Simulation summary

formula, symmetry, case, theory, remark, result
Fe4Ge(BO3)4(SO4)2, P-3, -, r2SCAN+U+rVV10, -, max. atomic moment 3.94 μB; net magnetization 0.00 T; energy advantage of parallel spin alignment over the best alternative arrangement -60 meV per magnetic atom
Sc2Mo3Si4, Pnma, -, r2SCAN, -, volume per atom 15.5 Å^3/atom
LaRu2SnN, Cmcm, -, r2SCAN, -, K0 143 GPa
ZnNiP2S6, P21, -, r2SCAN+rVV10, -, calculated band gap Eg 1.44 eV
Ni17Rh2O20, P1, -, r2SCAN+U, -, E_form -1.16 eV per atom
BiTa3O9, P21/m, -, r2SCANh, -, calculated minimum vertical gap between the valence and conduction bands 4.16 eV; mass density 8.93 g/cc; formation energy with respect to competing phases 15 meV per atom
Ba7ZnIr8F48, P1, -, r2SCAN, -, G-modulus 22 GPa; Young's modulus 55 GPa
Y2Hf2N3F2, R-3m, -, r2SCAN, -, E_form -2.51 eV per atom
Cs3Mo2O8, C2/c, -, r2SCAN+U, the magnetic order is undecided, magnetic moment 0.08 μ_B/atom
Rb2CrSe3, C2/m, -, r2SCAN+rVV10, -, G-modulus 7 GPa; Young's modulus 19 GPa
(101) Zn2SnSiAs4 surface, I-4, -, r2SCAN, -, surface energy per unit area 0.73 J/m^2
Cd4BeS5, I-4, -, HSE06, -, calculated band gap Eg 2.64 eV
Cu2Sb-type MnAlGe, P4/nmm, -, "r2SCAN, with faces that a learned potential relaxed and DFT didn't", -, "nanoparticle formation energy ΔEf at a size of 5 nm, using slab models relaxed only with a machine-learned interatomic potential -0.019 eV per atom"
AgBe2AlO4, P-3m1, (10-11) surface, r2SCAN+rVV10, may be polar, surface energy per unit area 1.78 J/m^2
Ag22Cu8TiTa8MoTe40, P-4, neutral V_Cu, r2SCAN, -, ΔM_tot per vacancy 0.00 μB
LiLa3SiS7, P63, "(10-10) surface, against: water", band alignment in G0W0 (on r2SCAN's bands), about 1.1 eV less on a face of like energy, "IP (G0W0) 6.72 eV; electron affinity from one-shot GW 3.49 eV; hole driving force for water oxidation (G0W0, pH 7) 1.47 eV"
(221) Ni3SnN surface, Pm-3m, NSP calculation, r2SCAN, -, surface energy per unit area 0.87 J/m^2
LaAlP2, Pnma, -, r2SCAN, -, mass density 4.15 g/cc; formation energy with respect to competing phases 103 meV per atom; atomisation energy per atom 4.76 eV per atom
Ti3V8CrB4C8, Amm2, -, r2SCAN, -, magnetic moment 0.00 μ_B/atom
BaMoO3, P4/mmm, -, r2SCAN+U, -, max. atomic moment 1.04 μB; net magnetization 0.00 T; energy advantage of parallel spin alignment over the best alternative arrangement -133.9 meV per magnetic atom
MoIr2, Pnma, -, r2SCAN, -, "current spin polarization P (majority minus minority) 0.00 %; ωp,min over all directions 3.31 eV; maximum plasma frequency over all directions 4.44 eV; resistivity × mean free path (ρλ) 18.0 10⁻¹⁶ Ω m²; resistivity–mean free path product along the most favorable axis 13.4 10⁻¹⁶ Ω m²; resistivity–mean free path product along the least favorable axis 23.2 10⁻¹⁶ Ω m²"
CaScAl3O7, P21/c, -, HSE06, -, calculated band gap Eg 6.25 eV
WMoO6, P1, Cu_i, r2SCAN, -, partial atomic volume of a single added Cu atom -14.6 Å^3; difference in total cell magnetic moment (with minus without one interstitial Cu atom) 0.00 μB
Eu2Pt2O7 pyrochlore, -, -, HSE06, -, calculated band gap Eg 2.49 eV